Relaxed structures from a DFT study of interstitial Mn in YAl3N4 (Cm)

They can include metastable forms and reference structures, such as a clean host or a free molecule. Learned potentials proposed many of the starting structures, and made any amorphous part.

A periodic cell (Al27MnN36Y9, charge +5), relaxed in HSE06:
73
Lattice="0 -9.8123 0 9.1326 0 5.0285 -8.6343 -4.9061 5.0669" pbc="T T T"
N -0.123 -1.636 1.217
N 0.14 -8.131 1.464
N 0.143 -4.953 1.469
Al 1.919 -8.166 2.012
Al 1.923 -4.916 2.016
Al 1.543 -1.634 1.988
Al -1.38 -11.449 2.536
Al -1.342 -8.196 2.521
Al -3.486 -6.543 2.496
Al -1.343 -4.891 2.522
N 4.997 -8.14 3.398
N -1.814 -6.544 3.437
N 4.997 -4.944 3.398
N 5.018 -1.637 3.447
N -1.196 -9.796 3.499
N -1.194 -3.291 3.501
N -4.979 -6.543 3.736
N -4.611 -9.82 3.904
N -4.611 -3.266 3.906
N 1.276 -1.634 3.854
N 1.453 -8.099 3.992
N 1.463 -4.981 3.998
Al -5.664 -8.347 4.301
Al -5.665 -4.74 4.3
Al -5.461 -11.449 4.408
Al 0.41 -9.854 4.486
Al 0.412 -3.23 4.486
Al 6.517 -8.035 4.571
Al 6.521 -5.049 4.567
Al 6.571 -1.635 4.711
Mn 1.224 -6.54 4.774
Y 3.282 -1.644 4.836
Y 3.556 -8.222 5.036
Y -8.539 -14.632 5.097
Y -8.442 -11.446 5.118
Y -2.717 -9.719 5.069
Y -8.539 -8.265 5.099
Y 3.575 -4.882 5.053
Y -2.717 -3.365 5.069
Al -1.623 -6.543 5.273
N 2.563 -6.55 5.932
Y -4.378 -6.542 6.132
N -6.103 -8.118 6.247
N 0.024 -6.542 6.187
N -6.104 -4.966 6.245
N -2.463 -11.448 6.303
N 3.409 -9.892 6.273
N -2.344 -7.943 6.267
N -2.344 -5.142 6.267
N 3.411 -3.205 6.277
N 0.193 -9.86 6.429
N 0.192 -3.225 6.429
N -5.74 -11.448 6.488
N 5.992 -8.178 6.464
N 5.99 -4.908 6.462
N 6.066 -1.636 6.559
Al -0.785 -11.449 7.094
Al 5.076 -9.864 7.104
Al -0.501 -8.218 7.074
Al -0.502 -4.868 7.074
Al 5.078 -3.22 7.107
Al -3.901 -11.449 7.444
Al 1.922 -9.901 7.368
Al 1.921 -3.192 7.368
Al 2.349 -6.546 7.733
Al -2.98 -8.223 7.958
Al -2.979 -4.861 7.959
N 1.882 -8.25 8.316
N 1.881 -4.843 8.315
N 2.059 -11.453 8.436
N -1.358 -8.213 8.949
N -1.191 -11.449 9.023
N -1.359 -4.871 8.95

A periodic cell (Al27MnN36Y9, charge +5, net moment 2 μB), relaxed in DD-RSH-CAM:
73
Lattice="0 -9.8123 0 9.1326 0 5.0285 -8.6343 -4.9061 5.0669" pbc="T T T"
N -0.539 -8.384 1.05
N 0.086 -4.889 1.337
N 2.192 -0.089 1.27
N 0.189 -1.45 1.4
Al 1.779 -4.815 2.105
Al 1.924 -1.784 2.147
Al 0.579 -9.328 2.265
Al -1.328 -4.904 2.511
Al -1.333 -1.619 2.504
Al -1.589 -8.09 2.575
N 4.527 -8.177 2.874
N -1.045 -9.754 3.442
N -1.235 -6.531 3.488
N 4.906 -4.926 3.515
N -1.257 -3.24 3.467
N 4.793 -1.666 3.454
N 1.254 -8.31 3.777
N -4.604 -9.812 3.942
N 1.296 -4.926 3.927
N 7.176 -6.607 4.011
N -4.689 -6.481 3.978
N 1.324 -1.629 3.955
N 6.892 -9.769 4.085
Al -5.644 -11.309 4.327
Al 0.436 -6.626 4.351
Al 0.416 -3.263 4.405
Al -5.493 -8.172 4.462
Al -5.725 -4.991 4.457
Al 6.469 -4.838 4.59
Al 6.321 -1.714 4.578
N -4.972 -13.058 4.707
Al 0.47 -9.847 4.689
Y 3.28 -8.192 4.786
Y 3.264 -4.872 5.001
Y -2.749 -13.077 5.149
Y -8.492 -11.477 5.106
Y -2.64 -9.844 5.054
Al 6.86 -8.197 5.091
Y -8.504 -8.134 5.127
Y -2.753 -6.536 5.094
Y 3.257 -1.661 5.05
N -6.239 -11.195 6.162
N 3.389 -6.586 6.21
N 3.363 -9.751 6.256
N -2.231 -4.915 6.349
N -2.207 -11.45 6.369
N -2.502 -8.211 6.386
N 0.25 -6.636 6.413
N 0.349 -3.27 6.39
N 6.105 -4.924 6.537
N 3.569 -3.277 6.479
N 0.201 -9.774 6.555
N -5.795 -8.202 6.551
N 6.09 -1.609 6.556
Mn -5.585 -12.924 6.658
N 5.892 -8.132 6.702
Al -0.474 -4.933 6.691
Al 5.305 -3.279 6.857
Al -0.525 -11.48 7.08
Al 4.991 -9.776 7.126
Al -0.802 -8.166 7.146
Al 4.973 -6.502 7.146
Al 1.928 -9.738 7.431
Al 1.967 -6.622 7.366
Al 1.996 -3.274 7.429
Al -3.929 -8.223 7.547
Al -3.09 -11.476 7.934
Al -3.141 -4.893 7.912
N 1.923 -11.424 8.328
N 1.966 -4.933 8.304
N 2.04 -8.165 8.482
N -1.288 -8.117 9.076
Y 0.355 -5.105 9.731

A periodic cell (Al27MnN36Y9, charge +4, net moment 3 μB), relaxed in DD-RSH-CAM with forces of up to 0.19 eV/Å left:
73
Lattice="0 -9.8123 0 9.1326 0 5.0285 -8.6343 -4.9061 5.0669" pbc="T T T"
Y 0.013 -6.599 0.064
Y 0.015 -3.217 0.064
N 0.136 -4.908 1.31
N 0.201 -8.346 1.44
N 0.201 -1.469 1.441
N 2.725 -9.813 1.556
Al 2.113 -8.04 2.044
Al 2.115 -1.774 2.043
Al 1.843 -4.907 2.076
Al -1.462 -8.096 2.418
Al -1.367 -4.906 2.427
Al -1.462 -1.716 2.419
Mn 0.594 -9.814 2.601
N -1.101 -9.812 3.413
N 4.654 -8.15 3.407
N -1.228 -6.544 3.411
N -1.229 -3.268 3.411
N 4.654 -1.663 3.407
N 4.743 -4.907 3.469
N 1.249 -11.293 3.916
N -4.624 -9.812 3.949
N 1.248 -8.331 3.916
N 1.275 -4.906 3.934
N 7.228 -6.571 3.995
N -4.661 -6.539 3.972
N -4.661 -3.273 3.973
N 7.229 -3.24 3.995
Al -5.522 -11.44 4.445
Al -5.521 -8.186 4.444
Al 6.274 -8.162 4.435
Al -5.547 -4.907 4.378
Al 6.274 -1.65 4.435
Al 0.35 -6.524 4.458
Al 6.338 -4.906 4.502
Al 0.35 -3.291 4.458
Al 0.472 -9.812 4.929
Y -2.736 -13.077 5.049
Y -2.683 -9.814 5.019
Y -2.736 -6.552 5.049
Y 3.209 -4.909 5.04
Y 3.205 -11.453 5.054
Y 3.207 -8.174 5.053
N -2.551 -11.419 6.379
N 3.284 -9.814 6.389
N -2.552 -8.21 6.379
N 3.332 -6.55 6.376
N -2.602 -4.909 6.359
N 3.331 -3.266 6.377
N -5.78 -11.382 6.504
N -5.78 -8.244 6.504
N 5.992 -8.185 6.497
N 0.082 -6.56 6.48
N 6.006 -4.906 6.515
N 0.082 -3.255 6.48
N 5.991 -1.628 6.498
N 0.085 -9.813 6.7
Al 5 -9.812 7.117
Al 5.021 -6.519 7.129
Al -0.897 -4.907 7.076
Al 5.02 -3.293 7.13
Al -0.892 -11.474 7.203
Al -0.892 -8.151 7.203
Al -3.983 -11.395 7.526
Al -3.983 -8.231 7.526
Al 1.86 -6.558 7.475
Al 1.859 -3.257 7.476
Al 1.889 -9.814 7.608
Al -3.98 -4.907 7.561
N 1.963 -4.908 8.445
N 1.961 -11.467 8.538
N 1.962 -8.16 8.537
N -1.521 -4.905 8.956
Y 0.409 -4.909 9.913

A periodic cell (Al27MnN36Y9, charge +3, net moment 2 μB), relaxed in DD-RSH-CAM with forces of up to 0.17 eV/Å left:
73
Lattice="0 -9.8123 0 9.1326 0 5.0285 -8.6343 -4.9061 5.0669" pbc="T T T"
Y 0 -6.594 0.041
Y 0.001 -3.218 0.041
N 0.133 -4.907 1.314
N 0.192 -8.285 1.429
N 0.192 -1.531 1.432
N 2.696 -9.813 1.562
Al 2.042 -8.01 2.048
Al 2.043 -1.803 2.049
Al 1.838 -4.907 2.076
Al -1.433 -8.103 2.433
Al -1.361 -4.906 2.436
Al -1.435 -1.711 2.435
Mn 0.625 -9.813 2.592
N -1.1 -9.813 3.423
N 4.669 -8.154 3.418
N -1.238 -6.536 3.429
N -1.235 -3.277 3.43
N 4.671 -1.659 3.418
N 4.73 -4.907 3.465
N 1.259 -11.34 3.92
N -4.629 -9.812 3.946
N 1.258 -8.284 3.919
N 1.278 -4.907 3.94
N 7.215 -6.559 3.976
N -4.658 -6.535 3.978
N -4.658 -3.276 3.978
N 7.216 -3.252 3.976
Al -5.521 -11.439 4.448
Al -5.521 -8.185 4.447
Al 6.29 -8.169 4.44
Al -5.555 -4.906 4.401
Al 6.29 -1.644 4.44
Al 0.356 -6.533 4.455
Al 6.327 -4.906 4.492
Al 0.359 -3.281 4.457
Al 0.433 -9.812 4.843
Y -2.691 -9.815 5.01
Y 3.204 -8.18 5.05
Y 3.208 -4.903 5.044
Y 3.204 -1.64 5.048
Y -2.732 -13.075 5.06
Y -2.733 -6.553 5.061
N -2.555 -11.417 6.376
N 3.309 -9.815 6.382
N -2.557 -8.212 6.377
N 3.334 -6.551 6.377
N -2.609 -4.908 6.381
N 3.334 -3.264 6.38
N -5.778 -11.38 6.505
N -5.778 -8.246 6.505
N 6.004 -8.179 6.502
N 0.083 -6.554 6.488
N 6.006 -4.907 6.514
N 0.083 -3.26 6.489
N 6.003 -1.633 6.503
N 0.092 -9.813 6.653
Al 5.019 -9.812 7.115
Al 5.026 -6.525 7.131
Al -0.895 -4.907 7.101
Al 5.027 -3.287 7.133
Al -0.888 -11.468 7.184
Al -0.888 -8.157 7.183
Al -3.988 -11.404 7.523
Al -3.989 -8.222 7.525
Al 1.86 -6.556 7.48
Al 1.86 -3.259 7.481
Al 1.893 -9.814 7.575
Al -4.018 -4.906 7.558
N 1.965 -4.908 8.45
N 1.969 -11.458 8.525
N 1.97 -8.168 8.524
N -1.482 -4.906 8.981
Y 0.45 -4.911 9.975

A periodic cell (Al27MnN36Y9, charge +2, net moment 1 μB), relaxed in DD-RSH-CAM with forces of up to 0.11 eV/Å left:
73
Lattice="0 -9.8123 0 9.1326 0 5.0285 -8.6343 -4.9061 5.0669" pbc="T T T"
Y -0.003 -6.567 0.027
Y -0.002 -3.22 0.027
N 0.144 -4.894 1.322
N 0.186 -8.241 1.386
N 0.185 -1.547 1.386
Al 2.004 -8.008 2.036
Al 2.004 -1.776 2.035
Al 1.848 -4.892 2.077
Al -1.396 -8.117 2.447
Al -1.346 -4.896 2.442
Al -1.396 -1.674 2.447
Mn 0.669 -9.799 2.562
N 4.682 -8.152 3.417
N -1.223 -6.525 3.429
N -1.222 -3.265 3.428
N 4.682 -1.639 3.417
N -1.128 -9.801 3.455
N 4.727 -4.895 3.455
N 1.257 -11.363 3.94
N -4.635 -9.797 3.943
N 1.256 -8.231 3.94
N 1.285 -4.891 3.942
N -4.647 -13.071 3.974
N -4.647 -6.523 3.974
Al -5.518 -8.168 4.45
Al 6.296 -8.158 4.446
Al -5.541 -4.891 4.442
Al 6.296 -1.625 4.446
Al -5.518 -11.427 4.45
Al 0.375 -6.525 4.458
Al 6.323 -4.891 4.486
Al 0.376 -3.258 4.458
Al 0.398 -9.797 4.801
Y 3.204 -11.436 5.04
Y -2.708 -9.801 5.02
Y 3.204 -8.165 5.04
Y 3.214 -4.893 5.044
Y -2.717 -13.065 5.053
Y -2.717 -6.536 5.053
N -2.555 -11.415 6.381
N 3.324 -9.8 6.379
N -2.555 -8.187 6.381
N 3.342 -6.537 6.377
N -2.598 -4.895 6.38
N 3.343 -3.25 6.377
N -5.774 -11.373 6.507
N -5.774 -8.224 6.507
N 6.014 -8.165 6.505
N 0.089 -6.534 6.502
N 6.015 -4.892 6.511
N 0.089 -3.25 6.502
N 6.014 -1.62 6.505
N -5.891 -14.704 6.576
N 0.095 -9.798 6.643
Al 5.034 -9.798 7.113
Al 5.038 -6.517 7.129
Al -0.889 -4.892 7.105
Al 5.038 -3.267 7.129
Al -0.883 -11.452 7.177
Al -0.883 -8.145 7.177
Al -3.996 -11.404 7.522
Al -3.995 -8.198 7.522
Al 1.87 -6.539 7.485
Al -4.03 -4.895 7.532
Al 1.871 -3.252 7.484
Al 1.899 -9.802 7.559
N 1.98 -11.446 8.514
N 1.98 -8.157 8.513
N 1.988 -4.895 8.457
N -1.473 -14.703 8.981
N -1.425 -11.446 9.035
N -1.425 -8.148 9.035
Y 0.463 -4.894 9.979

A periodic cell (Al27MnN36Y9, charge +2, net moment 5 μB), relaxed in DD-RSH-CAM with forces of up to 0.12 eV/Å left:
73
Lattice="0 -9.8123 0 9.1326 0 5.0285 -8.6343 -4.9061 5.0669" pbc="T T T"
N 0.18 -8.209 1.349
N 0.15 -4.894 1.324
N 0.18 -1.58 1.35
Al 2.03 -7.997 2.016
Al 2.031 -1.789 2.016
Al 1.85 -4.893 2.078
Al -1.42 -8.104 2.437
Al -1.334 -4.894 2.45
Al -1.42 -1.685 2.437
Mn 0.602 -9.8 2.569
N 4.681 -8.154 3.41
N -1.216 -6.526 3.427
N -1.216 -3.262 3.426
N 4.681 -1.634 3.41
N -1.217 -9.8 3.506
N 4.724 -4.894 3.456
N -4.66 -9.797 3.93
N 1.281 -4.891 3.943
N 1.27 -11.39 3.981
N 1.27 -8.204 3.981
N -4.635 -6.526 3.967
N 7.195 -6.541 3.974
N -4.635 -3.257 3.967
N 7.195 -3.242 3.974
Al -5.518 -11.434 4.435
Al -5.518 -8.163 4.435
Al 6.288 -8.159 4.442
Al -5.522 -4.892 4.442
Al 6.288 -1.624 4.442
Al 0.386 -6.526 4.464
Al 6.313 -4.892 4.49
Al 0.386 -3.258 4.464
Al 0.378 -9.798 4.864
Y 3.217 -11.437 5.047
Y 3.217 -8.163 5.047
Y 9.124 -6.539 5.03
Y 3.205 -4.894 5.038
Y 9.124 -3.25 5.03
Y -2.71 -13.064 5.052
Y -2.77 -9.8 5.056
Y -2.71 -6.537 5.052
N -2.549 -11.423 6.389
N 3.322 -9.8 6.38
N -2.549 -8.178 6.389
N 3.348 -6.531 6.376
N -2.578 -4.895 6.372
N 3.349 -3.258 6.376
N -5.76 -11.365 6.499
N -5.76 -8.233 6.499
N 6.007 -8.164 6.496
N 0.092 -6.532 6.512
N -5.825 -4.893 6.548
N 6.024 -4.892 6.511
N 0.093 -3.253 6.511
N 6.007 -1.621 6.495
N 0.091 -9.799 6.686
Al 5.031 -9.799 7.112
Al 5.04 -6.513 7.126
Al -0.882 -4.892 7.103
Al 5.04 -3.271 7.126
Al -0.887 -11.463 7.189
Al -0.888 -8.134 7.189
Al -3.986 -11.407 7.53
Al -3.986 -8.194 7.53
Al 1.877 -6.535 7.481
Al -4.019 -4.894 7.513
Al 1.877 -3.254 7.481
Al 1.911 -9.801 7.566
N 1.984 -11.451 8.508
N 1.985 -8.149 8.508
N 2.003 -4.894 8.46
N -1.482 -4.891 8.977
Y 0.45 -4.895 9.947

A periodic cell (Al27MnN36Y9, charge +1, net moment 4 μB), relaxed in DD-RSH-CAM with forces of up to 0.11 eV/Å left:
73
Lattice="0 -9.8123 0 9.1326 0 5.0285 -8.6343 -4.9061 5.0669" pbc="T T T"
Y 0.059 -6.546 0.078
N -0.087 -8.277 1.32
N -0.094 -4.814 1.319
N 0.097 -1.641 1.409
Al 1.6 -8.266 2.048
Al 1.587 -4.814 2.051
Al 1.801 -1.637 2.137
Mn 3.723 -6.498 2.202
Al -1.447 -8.21 2.53
Al -1.452 -4.886 2.53
Al -1.379 -1.641 2.527
N 4.869 -8.09 3.429
N 4.866 -5.012 3.429
N -1.256 -6.548 3.461
N 4.686 -1.641 3.451
N -1.316 -9.818 3.55
N -1.323 -3.275 3.551
N 1.245 -8.168 3.912
N 1.236 -4.913 3.914
N -4.732 -13.068 3.957
N 1.222 -11.448 3.995
N -4.73 -9.833 3.961
N -4.654 -6.544 4.001
N 7.183 -3.254 3.978
N 7.189 -0.026 3.979
N 7.146 -6.547 4.265
Al -5.656 -11.45 4.383
Al 0.347 -9.782 4.472
Al -5.548 -8.177 4.493
Al 0.357 -6.543 4.454
Al -5.546 -4.912 4.491
Al 0.343 -3.301 4.475
Al 6.289 -1.639 4.501
Al 6.385 -8.289 4.737
Al 6.382 -4.807 4.733
Y 3.217 -8.168 4.955
Y 3.211 -4.92 4.963
Y 3.166 -11.448 5.058
Y -2.721 -6.546 5.079
Y -2.819 -12.994 5.172
Y -2.815 -9.908 5.169
N -6.456 -11.451 6.208
N 3.389 -9.771 6.326
N 3.311 -6.546 6.324
N 3.388 -3.312 6.325
N -1.982 -11.451 6.443
N -2.574 -8.208 6.402
N -2.572 -4.883 6.402
N 0.272 -9.685 6.465
N 0.073 -6.545 6.524
N 0.274 -3.402 6.466
N 5.997 -1.639 6.54
N -5.87 -14.699 6.575
N -5.872 -8.2 6.577
N 5.95 -8.203 6.614
N 5.949 -4.888 6.612
Al -0.238 -11.45 6.949
Al -0.86 -8.18 7.134
Al -0.858 -4.91 7.134
Al 5.027 -9.829 7.166
Al 4.979 -6.546 7.164
Al 5.026 -3.26 7.165
Al 1.945 -9.718 7.456
Al -4.017 -8.199 7.544
Al 1.863 -6.549 7.473
Al -4.017 -4.895 7.542
Al 1.946 -3.375 7.457
Al -2.708 -11.462 8.041
N 1.803 -11.453 8.282
N 2.003 -8.151 8.495
N 2.005 -4.944 8.492
Y 0.481 -8.117 10.076
Y 0.487 -4.975 10.078

A periodic cell (Al27MnN36Y9, net moment 3 μB), relaxed in DD-RSH-CAM with forces of up to 0.15 eV/Å left:
73
Lattice="0 -9.8123 0 9.1326 0 5.0285 -8.6343 -4.9061 5.0669" pbc="T T T"
N 0.11 -8.181 1.428
N 0.231 -4.984 1.352
N 0.23 -1.567 1.352
N 2.836 -3.272 1.635
N 2.812 -9.68 2.266
N 2.812 -6.68 2.259
Al 1.863 -4.967 2.251
Al 1.86 -1.58 2.253
Al -1.284 -4.953 2.438
Al -1.286 -1.595 2.439
Al -1.356 -8.181 2.539
Al 1.568 -8.185 2.533
Al 4.719 -9.801 2.681
Al 4.724 -6.56 2.683
N -1.172 -3.274 3.336
N -1.3 -9.851 3.52
N -1.298 -6.509 3.518
N 4.876 -4.878 3.519
N 4.877 -1.672 3.519
N 4.983 -8.18 3.605
Al -5.526 -11.442 3.786
N -4.643 -9.785 3.772
N -4.642 -6.562 3.779
Al -5.525 -4.908 3.795
N -4.484 -3.268 3.805
N 1.221 -11.457 4.079
N 1.226 -4.903 4.078
Al -5.533 -8.175 4.209
N 1.027 -8.179 4.264
Al 0.382 -3.275 4.449
Al 6.474 -4.905 4.493
Al 6.474 -1.64 4.493
Al 0.268 -9.852 4.608
Al 6.532 -8.18 4.563
Al 0.27 -6.505 4.607
Y 3.193 -8.179 4.839
Y -8.367 -11.496 5.046
Y -8.369 -4.866 5.046
Y 3.254 -4.924 4.982
Y 3.25 -1.619 4.977
Y -2.847 -9.845 5.088
Y -8.504 -8.181 5.134
Y -2.841 -6.52 5.09
Y -2.509 -3.278 5.054
Mn -5.361 -13.066 5.82
N 3.376 -9.759 6.271
N 3.38 -6.602 6.271
N 3.441 -3.272 6.333
N -2.611 -11.479 6.433
N -2.591 -8.183 6.381
N -2.612 -4.887 6.433
N -0.034 -3.273 6.42
N 0.001 -9.815 6.539
N 6.124 -8.177 6.51
N 0.001 -6.544 6.539
N 6.104 -4.934 6.455
N 6.103 -1.611 6.456
Al 5.119 -9.756 6.978
Al 5.119 -6.598 6.983
Al 5.216 -3.272 6.968
Al -0.873 -11.438 7.184
Al -0.901 -8.179 7.159
Al -0.874 -4.92 7.184
Al 1.757 -3.273 7.215
Al 1.797 -9.763 7.305
Al 1.8 -6.594 7.305
Al -3.984 -8.18 7.584
N 1.904 -11.448 8.119
N 1.906 -4.91 8.12
N 1.947 -8.178 8.382
N -1.239 -11.441 9.069
N -1.285 -8.178 9.053
N -1.237 -4.915 9.069

A periodic cell (Al27MnN36Y9, charge -1, net moment 2 μB), relaxed in DD-RSH-CAM with forces of up to 0.18 eV/Å left:
73
Lattice="0 -9.8123 0 9.1326 0 5.0285 -8.6343 -4.9061 5.0669" pbc="T T T"
N 0.097 -8.184 1.427
N 0.205 -4.97 1.359
N 0.204 -1.584 1.363
N 2.83 -3.273 1.655
N 2.771 -9.69 2.304
N 2.769 -6.671 2.284
Al 1.831 -4.956 2.264
Al 1.83 -1.59 2.265
Al -1.368 -8.181 2.537
Al 1.54 -8.184 2.546
Al -1.311 -4.934 2.456
Al -1.312 -1.616 2.46
Al 4.723 -9.754 2.615
Al 4.727 -6.606 2.608
N -1.246 -3.276 3.38
N -1.298 -9.844 3.516
N -1.295 -6.516 3.513
N 4.88 -4.9 3.484
N 4.883 -1.649 3.487
N 5.007 -8.178 3.612
N -4.534 -3.269 3.741
Al -5.523 -11.446 3.809
N -4.636 -9.785 3.768
N -4.635 -6.564 3.771
Al -5.52 -4.906 3.815
N 1.187 -11.469 4.086
N 1.192 -4.892 4.086
Al -5.521 -8.175 4.211
N 1.021 -8.178 4.276
Al 6.469 -4.918 4.477
Al 0.319 -3.275 4.485
Al 6.47 -1.625 4.477
Al 0.265 -9.854 4.614
Al 6.556 -8.177 4.565
Al 0.266 -6.504 4.614
Y 3.205 -8.181 4.816
Y 3.247 -4.941 4.936
Y 3.244 -1.604 4.929
Y -8.343 -11.493 5.058
Y -2.83 -9.852 5.085
Y -8.517 -8.181 5.125
Y -2.83 -6.511 5.087
Y -8.34 -4.873 5.057
Y -2.638 -13.085 5.163
Mn -5.44 -13.074 5.843
N 3.383 -9.758 6.252
N 3.385 -6.605 6.254
N 3.43 -3.272 6.253
N -2.578 -8.182 6.367
N 6.094 -4.934 6.442
N 6.095 -1.611 6.444
N -2.505 -11.414 6.463
N 0.04 -9.797 6.549
N 6.121 -8.177 6.511
N 0.038 -6.558 6.549
N -2.511 -4.946 6.466
N 0.007 -3.273 6.452
Al 5.188 -3.272 6.948
Al 5.117 -9.762 6.971
Al 5.117 -6.593 6.972
Al -0.81 -11.431 7.199
Al -0.888 -8.178 7.153
Al -0.813 -4.924 7.199
Al 1.791 -3.273 7.202
Al 1.824 -9.76 7.303
Al 1.825 -6.598 7.303
Al -3.968 -8.179 7.581
N 1.915 -11.445 8.113
N 1.92 -4.912 8.113
N 1.964 -8.178 8.391
N -1.294 -8.178 9.043
N -1.203 -11.438 9.088
N -1.203 -4.915 9.088

A periodic cell (Al27MnN36Y9, charge -1, net moment 4 μB), relaxed in DD-RSH-CAM:
73
Lattice="0 -9.8123 0 9.1326 0 5.0285 -8.6343 -4.9061 5.0669" pbc="T T T"
N 0.283 -4.955 1.358
N 0.281 -1.594 1.357
N 0.098 -8.18 1.474
Al 1.803 -4.938 2.433
N 2.802 -3.272 2.399
Al 1.802 -1.606 2.429
N 2.803 -9.7 2.488
N 2.804 -6.655 2.497
Al -1.249 -4.933 2.45
Al -1.251 -1.613 2.45
Al -1.396 -8.18 2.553
Al 1.511 -8.176 2.632
Al 4.755 -9.803 2.727
Al 4.756 -6.558 2.727
Al 4.683 -3.275 2.682
Al -5.452 -8.171 3.207
N -1.169 -3.272 3.362
N -1.374 -9.848 3.528
N -1.373 -6.509 3.528
N -4.623 -9.796 3.621
N 5.036 -8.18 3.621
N -4.616 -6.55 3.625
N 4.996 -4.915 3.585
N -4.429 -3.27 3.623
N 4.998 -1.633 3.583
Al -5.512 -11.488 3.785
Al -5.51 -4.866 3.78
N 1.092 -11.41 4.2
N 1.092 -4.946 4.202
N 0.957 -8.178 4.35
Al 6.583 -4.917 4.505
Al 0.328 -3.272 4.534
Al 6.584 -1.627 4.506
Al 6.591 -8.179 4.559
Al 0.167 -9.841 4.654
Al 0.167 -6.515 4.654
Y 3.196 -8.181 4.788
Y 3.232 -4.949 4.882
Y 3.229 -1.606 4.876
Y -2.603 -3.275 4.993
Y -8.279 -11.509 5.065
Y -2.961 -9.829 5.095
Y -8.344 -8.181 5.074
Y -2.956 -6.535 5.097
Y -8.275 -4.853 5.067
Mn -5.452 -13.085 5.932
N 3.437 -3.275 6.209
N 3.403 -9.746 6.254
N 3.408 -6.624 6.264
N -2.654 -11.491 6.409
N -2.657 -8.184 6.418
N -2.654 -4.872 6.409
N 6.198 -4.912 6.41
N 6.196 -1.633 6.411
N 6.134 -8.179 6.48
N -0.062 -3.272 6.459
N -0.087 -9.827 6.553
N -0.089 -6.53 6.553
Al 5.216 -9.862 6.877
Al 5.222 -6.495 6.88
Al 5.236 -3.272 6.856
Al -0.91 -11.463 7.178
Al 1.722 -9.825 7.206
Al -0.936 -8.179 7.172
Al 1.719 -6.534 7.207
Al -0.91 -4.892 7.179
Al 1.77 -3.273 7.173
N 1.916 -11.451 8.075
N 1.915 -4.906 8.073
N 1.878 -8.179 8.165
N -1.162 -11.462 9.074
N -1.18 -8.178 9.077
N -1.16 -4.893 9.075

A periodic cell (Al27MnN36Y9, charge -2, net moment 3 μB), relaxed in DD-RSH-CAM with forces of up to 0.20 eV/Å left:
73
Lattice="0 -9.8123 0 9.1326 0 5.0285 -8.6343 -4.9061 5.0669" pbc="T T T"
N 0.267 -4.96 1.362
N 0.264 -1.603 1.363
N 0.083 -8.19 1.47
Al -1.274 -4.944 2.447
Al 1.798 -4.942 2.422
Al -1.276 -1.607 2.446
Al 1.794 -1.621 2.424
N 2.805 -9.713 2.472
Al -1.419 -8.184 2.541
N 2.81 -6.661 2.465
Al 1.511 -8.203 2.617
N 2.814 -3.278 2.556
Al 4.759 -9.801 2.715
Al 4.764 -6.558 2.724
Al 4.713 -3.272 2.684
N -1.183 -3.276 3.352
N -1.383 -9.844 3.533
N -1.382 -6.52 3.529
N -4.631 -9.821 3.611
N 5.043 -8.182 3.605
N -4.626 -6.52 3.612
N 5.027 -4.918 3.568
N -4.422 -3.259 3.649
N 5.028 -1.626 3.567
Al -5.52 -11.489 3.763
Al -5.523 -8.17 3.803
Al -5.518 -4.851 3.776
N 1.064 -11.411 4.186
N 1.07 -4.956 4.185
N 0.952 -8.181 4.33
Al 6.593 -4.921 4.517
Al 0.32 -3.279 4.513
Al 6.594 -1.624 4.516
Al 6.597 -8.178 4.554
Al 0.165 -6.523 4.65
Al 0.164 -9.84 4.654
Y 3.191 -8.184 4.781
Y 3.229 -4.886 4.824
Y 3.223 -1.641 4.817
Y -2.588 -3.277 5.002
Y -8.265 -11.513 5.067
Y -2.965 -9.832 5.096
Y -8.321 -8.185 5.073
Y -2.962 -6.535 5.095
Y -8.261 -4.861 5.065
Mn -5.447 -13.055 5.903
N 3.389 -9.805 6.161
N 3.389 -6.552 6.154
N 3.445 -3.267 6.222
N -2.636 -11.487 6.412
N -2.634 -8.184 6.412
N -2.637 -4.879 6.407
N 6.183 -4.924 6.417
N -0.062 -3.272 6.447
N 6.18 -1.619 6.416
N 6.119 -8.176 6.456
N -0.066 -6.535 6.55
N -0.066 -9.824 6.552
Al 5.139 -9.812 6.866
Al 5.136 -6.534 6.864
Al 5.235 -3.27 6.866
Al -0.884 -11.452 7.181
Al 1.783 -9.801 7.179
Al -0.909 -8.179 7.175
Al 1.785 -6.543 7.179
Al -0.886 -4.905 7.178
Al 1.774 -3.27 7.163
N 1.91 -11.442 8.063
N 1.909 -8.172 8.126
N 1.911 -4.904 8.064
N -1.147 -11.464 9.074
N -1.173 -8.178 9.076
N -1.148 -4.891 9.072
